First-principles data

When an ordered monolayer of the thiol C6HF5S (R-SH → RS* + H*, R = pentafluorophenyl, H* on a surface anion) on bare monoclinic ZrO2(-111) (2.25 molecules per nm², 1 per cell) is calculated with optB88-vdW on rev-vdW-DF2 geometries (remark: not checked against measurements), the grafting energy per molecule from the vapour onto the ungrafted surface (favourable when negative) is -2.17 eV.
We ran r2SCAN on interstitial Zn at the Al core of the 90° Shockley partial in AlAs (space group F-43m) (Burgers vector 1/6⟨112⟩, line along ⟨110⟩, glide plane (111), core structure: glide set, with the double-period reconstruction, one defect per 16.1 Å of line) (remark: not checked against measurements) and found that its bulk defect level (+2/0) above Ev is 1.06 eV.
We ran rev-vdW-DF2//r2SCAN+rVV10 on the reaction GeCl4(g) → GeCl3* + Cl* (dissociative adsorption) at two top atoms that face each other across a trough (bare Si and bare Si) on otherwise H-terminated Si(110) (surface cell area 1.25 nm²) (remark: not checked against measurements) and found that its adsorption energy prior to reaction, negative for binding is -0.37 eV and its reaction energy relative to the separated reactants is -2.99 eV.
We ran r2SCAN+rVV10 on the etch step (*Cl)(*SbH)GaCl2 → the surface without it + GaCl3(g) (GaCl3 leaving; once the site has reacted with 3 HCl) on bare GaSb(110) (1.58 nm² cell) (remark: not checked against measurements; no saddle was found) and found that its kinetic barrier is 1.43 eV.
We ran PBEsol on Ni migration by the interstitial mechanism in theta-Al2O3 (space group C2/m) (path: the lowest for long-range travel along one line, charge +2) (remark: a rival form or path lies close; not checked against measurements) and found that its ΔVm (> 0 if the migration barrier rises under compression) is 1.4 Å^3.
When P migration by the interstitial mechanism in cubic Y2O3 (space group Ia-3) (path: the lowest for long-range travel, charge -1) is calculated with PBEsol (remark: a rival form or path lies close; not checked against measurements), the ΔVm (> 0 if the migration barrier rises under compression) is 3.8 Å^3, the biaxial strain sensitivity of the activation energy for migration, (001) plane, tension positive, signed minimum over orientations is -118 meV/%, the dE_m/dε for in-plane biaxial strain, (001) plane (ε > 0 in tension, max. over orientations) is 12 meV/%, the minimum strain derivative of the migration barrier over orientations, uniaxial stress along [110] (tensile strain positive) is -107 meV/% and the highest change in migration barrier per unit tensile strain over all orientations, uniaxial stress along [110] is 72 meV/%.
We ran r2SCAN on interstitial Bi in amorphous Ta50Si20N30 (largest interstitial voids as initial sites, relaxed, arithmetic mean over sites) (remark: this method missed its lab check; a learned potential made the glass; an estimate, as the glass settled further at some sites; single hops understate the barrier to diffusion) and found that its E_sol at the saddle point of the easiest hop, referenced to bulk Bi is 4.88 eV.
We ran PBEsol on HSE06 geometries on an In vacancy with added H (charge 0; 1.7 Å into the amorphous In3GaZn2O8 from the interface; nearest its centre are H at 0.6 Å, O at 1.4 Å and O at 1.6 Å) in a stack of a-Al2O3 on a-In3GaZn2O8 (remark: atoms' shifts narrowly missed their lab check; one small model of the interface) and found that its defect-induced Zn 2p BE shift in the initial-state approximation (one atom, 2.8 Å from the defect center) is -0.11 eV, its defect-induced Zn 2p BE shift in the initial-state approximation (one atom, 2.9 Å from the defect center) is 0.03 eV, its defect-induced Al 2p BE shift in the initial-state approximation (one atom, 3.1 Å from the defect center) is 0.10 eV, its defect-induced In 3d BE shift in the initial-state approximation (one atom, 3.3 Å from the defect center) is 0.16 eV, its defect-induced O 1s BE shift in the initial-state approximation (one atom, 3.3 Å from the defect center) is 0.06 eV and its defect-induced In 3d BE shift in the initial-state approximation (one atom, 3.5 Å from the defect center) is -0.03 eV.
We ran HSE06 ΔSCF on r2SCAN+rVV10 geometries on an N atom (bonded to 2 C and Hf; one of 2 alike) of intact adsorbed Hf(NMe2)4 on hydroxylated wurtzite ZnO(0001), with 5.6 bridging OH per nm² (coverage 0.92 per nm²) (remark: not checked against measurements; the slab has an unscreened polarization field; a bond of the surface opens) and found that its core-level shift (CLS) of N 1s referenced to the N atom with 2 C and one Hf as nearest neighbors in an isolated Hf(NMe2)4 molecule is -2.73 eV.
When O-substituted cubic BN (F-43m) ([O] = 5.3×10²¹ cm⁻³, 6.25% of N sites) (neutral dopants arranged periodically, fixed undoped r2SCAN cell, without spin-orbit interaction) is calculated with HSE06 on r2SCAN geometries (remark: not checked against measurements), the free electrons per dopant is 1 and the calculated Eg (undoped host) is 5.787 eV.
We ran transition-state theory on PBEsol on Co/Rh(111) (single adatom, 1.5% biaxial compression) (remark: not checked against measurements) and found that its per-path rate constant for hopping in the lowest-barrier direction at 25 °C is 3.7e+09 s⁻¹, its per-path rate constant for hopping in the lowest-barrier direction at 100 °C is 1.4e+10 s⁻¹ and its per-path rate constant for hopping in the lowest-barrier direction at 250 °C is 6.4e+10 s⁻¹.
When a Si atom (in ClSi; bonded to Cl, and to 2 N of the surface) of reacted SiCl2 (split into ClSi (on N and Ta) and Cl (on Ta)) on distorted, bare (100) slab of cubic TaN (adsorbate coverage of 0.65 per nm²) is calculated with PBEsol ΔSCF on r2SCAN+rVV10 geometries (remark: not checked against measurements; the thin slab distorts; the surface is metastable, as it has a lower form; includes a rearrangement of the slab; the slab is probably too thin, so it may be 0.4 eV off; other products may be lower), the work-function-corrected Si 2p3/2 binding energy shift vs. Si with 2 bonded Cl neighbours in SiCl2 vapour (Φ of the adsorbate-free surface added) is -5.20 eV.
We ran r2SCAN+rVV10 on the band of the symmetric Ru-O stretch of O bonded to three Ru (4 modes per cell) on (2×2)-O/Ru(0001), 0.25 ML in hcp hollow sites (1.0 nm² supercell) (remark: such values missed their lab check in r2SCAN+rVV10) and found that its harmonic vibrational frequency (intensity-weighted average) is 539 cm^-1.
When the etch step (*NH)SiF(CH3)2 + HCl(g) → *NH2 + SiClF(CH3)2(g) (HCl breaking the last Si-N back bond) on α-cristobalite SiO2(101) with 4.9 single silanols per nm² (1.63 nm² cell) is calculated with r2SCAN+rVV10 (remark: not checked against measurements; a proton is already shared or passed in the adsorbed state), the pre-reaction adsorption energy (negative = favorable) is -0.64 eV.
When O on As's site next to Te on As's site in zinc-blende GaAs (space group F-43m) (charge +1, spin 1/2, about C1 symmetry, nucleus: Te with 4 Ga at 2.67 to 2.74 Å, part of the defect, 4.58 Å from the atom with the most spin) is calculated with DD-PBE0 on HSE06 geometries (remark: this charge is never the stable one; the isotropic part lacks core polarization), the ¹²⁵Te isotropic hyperfine coupling constant A_iso is -1.83 MHz and the anisotropic ¹²⁵Te hyperfine constant b (A∥ = a + 2b) is -10.0 MHz.
When SrO-terminated tetragonal SrTiO3(001), hydroxylated with 3.3 two-Sr-bridging OH and 3.3 lattice OH per nm², with CO adsorbed (undissociated, 0.83 molecules/nm²) is calculated with rev-vdW-DF2//r2SCAN+rVV10 (remark: not checked against measurements; the real surface's reconstruction is left out; the surface is metastable, as it has a lower form; a bond of the surface opens), the E_slab+ads − E_slab − E_ads,free is -0.22 eV.
When the reaction Al(Me-amd)(CH3)2* → Al(CH3)2* + Me-amd* on Al/Cu-terminated η2-CuAl(001) (axes b < c < a) (Me-amd: N,N'-dimethylacetamidinate) is calculated with harmonic transition-state theory on optB88-vdW//rev-vdW-DF2 (remark: the same calculation in rev-vdW-DF2 missed its lab check on barriers; no saddle was found on the path), the log10 of the forward rate constant in s⁻¹ at 200 °C is 9.5, the log10 of the forward rate constant in s⁻¹ at 300 °C is 10.4, the log10 of the forward rate constant in s⁻¹ at 400 °C is 11.1, the log10 of the reverse reaction rate per site in s⁻¹ at unit coverages and 300 °C is 9.7 and the reactive sticking coefficient at 300 °C (log10) is 0.0.
When Sr,Ta-codoped polar orthorhombic HfO2 (Pca2₁) with 6.25% Sr and 12.5% Ta on the cation sites (zero external stress, single Hf26Ta4Sr2O64 SQS cell, concerted ferroelectric switching via tetragonal geometry) is calculated with r2SCAN+rVV10, the mean distance moved by the anions relative to the cations is 0.548 angstrom and the path-averaged Z* per anion is -1.95 e.
When an orthorhombic (Pca2_1) Hf0.5Zr0.5O2(001) ferroelectric capacitor with Mo(110) electrodes at zero bias (8 cation monolayers, ordered alloy, bcc Mo electrodes strained to the film's in-plane lattice, abrupt single-domain, P up relative to a cubic fluorite reference, one O added between cation planes 5 and 6 numbered from the bottom, 1 per 79 Å², neutral supercell) is calculated with RPBE on r2SCAN+rVV10 geometries (remark: not checked against measurements; the added atom left the layer that it was put in; the defect may be spread over several sites; includes a change in the film far from the defect), the uncorrected E_form of the added O (reference O2, 0 K) is -3.17 eV.
When a Ga atom (with a share of the trapped electrons; neighbours O at 1.87, 1.91 and 1.97 Å; nearest metal Ga at 2.40 Å; 1.56 Å from the defect) at an O vacancy holding one H (charge -1; as H on metal; the missing O was bonded to 3 Ga; nearest metals Ga at 1.6 Å, Ga at 1.7 Å, Ga at 2.1 Å, Ga at 3.2 Å and Ga at 3.6 Å) in amorphous gallium zinc oxide with an atomic Ga:Zn ratio of 5:1 is calculated with r2SCAN (remark: a learned potential made the glass; metals trap two of the electrons), the s-electron gain inside the atomic sphere vs. the same atom with no defect is 0.10.
When adsorbed Re cluster of size n = 5 on Mo(110) (lowest-lying isomer found, unreacted with the support) is calculated with PBEsol (remark: the same calculation in r2SCAN+rVV10 missed its lab check), the Eb/n relative to isolated adatoms (positive = attractive) is 0.41 eV, the dissociation energy for loss of one atom as an isolated adatom is 0.47 eV, the formation energy per atom with respect to bulk metal is 1.08 eV, the binding energy per atom relative to free atoms (positive = bound) is 7.70 eV and the ΔE of fission into supported clusters of size 3 and 2 is 1.17 eV.
When P on Si's site next to a vacancy of Si in 3C-SiC (space group F-43m) (3C polytype, charge 0, spin 3/2, about Cs symmetry, nucleus: C with 1 P at 1.75 Å and 2 Si at 1.86 Å, 3.4 Å from the atom with the most spin) is calculated with r2SCAN on HSE06 geometries (remark: in a test radical the isotropic part was over 25% off the all-electron value), the ¹³C isotropic hyperfine parameter a_iso is 50.8 MHz and the dipolar ¹³C hyperfine coupling constant T (A∥ = a_iso + 2T) is 12.0 MHz.
We ran HSE06 on V_Ga + H near the Al2O3/In0.5Ga0.5As(001) interface with As termination (5.4 Å deep in In0.5Ga0.5As, interface 1, top As-terminated In0.5Ga0.5As(001)/Al2O3 interface) (remark: one site in one model; the defect moves or rebonds away from this site; not checked against measurements) and found that its H removal energy referenced to the free atom at EF = Ev + Eg of In0.5Ga0.5As (positive if bound) is 2.80 eV.
When the open step along [11-2] on the (111) surface of Pt (space group Fm-3m) (unreconstructed, one layer high, from the vicinal (243) surface with terraces 8.3 Å wide, for the Pt atom with 11 neighbours within 3.32 Å) is calculated with PBEsol, the outward displacement from the bulk position normal to the vicinal surface is 0.10 angstrom, the average relative bond-length change Δd/d_bulk is 0.4 % and the centre of gravity of the occupied d states referenced to the Fermi energy is -3.11 eV.